First-principles data

PtNi3 [C2/m, no. 12] (uniaxial strain ε = -1% along [010]) was studied in PBE, where its atomic volume equals 12 Å³ per atom. Within SevenNet-0 (machine-learned potential), Ag4PdNiSn2 [Pm, no. 6] ((001) in-plane biaxial strain of +1%) is found to have an atomic volume of 18 Å³ per atom. Within PBE+D3(BJ), Mo4SSe7 [Pm, no. 6] ((001) in-plane biaxial strain of +3%) is found to have an electron band mass of 0.69 m_0. BAlP2 [R3m, no. 160] was studied in HSE06@PBE, where its calculated Eg equals 1.2 eV. A sheet of AgGaBr4 was studied in PBEsol, where its ionization potential equals 6.2 eV. Sr2CuCrO4 [P4/mmm, no. 123] was studied in r²SCAN (remark: not the ground state), where its magnetic moment equals 0.5 μ_B/atom. Within PBE, KOsCa2O6 [Fm-3m, no. 225] is found to have a calculated density of 4.396 g/cc, a mean nearest-neighbor separation of 2.157 Å, an a-axis length of 8.493 Å and a K-site bond length averaged over the 6 nearest neighbours of 2.363 Å. Within PBE, InScO3 [P63/mmc] (on the lattice of InGaO3) is found to have a calculated Eg of 3.1 eV. Within rSCAN, Ge7C [P3m1] (remark: doubtful) is found to have a density of states within about 0.2 eV of the Fermi energy of 0.054 states/eV per atom. wurtzite CuCl [P63mc] (+1% uniaxial strain along [1-100]) was studied in GFN1-xTB (tight binding), where its ΔE vs. the undeformed cell equals 0.232 meV atom⁻¹ and its axial stress under uniaxial loading (tensile positive) equals 0.365 GPa. KSrZrNbO6 [P4/nmm, no. 129] was studied in PBEsol, where its atomic volume equals 13 Å³ per atom. Within HSE06, a sheet of V2O5 (uniaxial Δa/a0 = +3%, with a the shortest lattice vector) is found to have an electron affinity (EA) of 6.3 eV.